Simulation summary

[WC] Pt3Ni (space group No. 129) (remark: doubtful: it includes the strain energy of another functional's geometry): formation energy from the elements = -0.01 eV per atom
[HSE06+D3(BJ)] Pt2TiSe6 (space group No. 12): calculated energy band gap = 0.61 eV
[PBEsol] NiZr2Si2 (space group No. 71): formation energy from the elements = -0.97 eV per atom
[MACE-MPA-0 (machine-learned potential)] Ru2VTi3Si4 (space group No. 38) (remark: doubtful: it relaxed to a cell whose proportions differ from the given one's by over 8%): average volume per atom = 14.3 Å3/atom
[PBEsol] GaSc2Sb (space group No. 63): electronic density of states near the Fermi level (within about 0.2 eV) = 0.520 states/eV per atom
[r²SCAN] Zn3Pt12Cr (space group No. 123), -1% (001) biaxial strain: net magnetization = 0.17 Bohr magnetons per atom
[PET-OMat-S+D3(BJ) (machine-learned potential)] KRbS (space group No. 62): isotropic shear modulus μ (Hill approximation) = 9.76 GPa, polycrystalline Young's modulus (Hill) = 25.14 GPa, Poisson's ratio (Voigt–Reuss–Hill average) = 0.288, v_L (polycrystal) = 3.460 km s⁻¹, S-wave velocity of the polycrystalline material = 1.887 km s⁻¹, Debye temperature from elastic constants = 198.1 K
[r2SCAN+D3(BJ)] C4H4Br2HgN2 (space group No. 15): Debye temperature from elastic constants = 158.4 K